Compound  Space group  Method  Density ρ [g/cm3]  Energy relative to the most stable decomposition products [meV/atom]  Cohesion energy [eV atom⁻¹]  Electronic density of states at the Fermi level N(EF) [per eV per atom]
triclinic Cr3 N1 Pt1  P-1, #2  DFT-r2SCAN  10.01  235  4.49  0.56
cubic Co12 N3 Zn4  Im-3m, #229  DFT-r2SCAN  8.41  47  4.05  0.30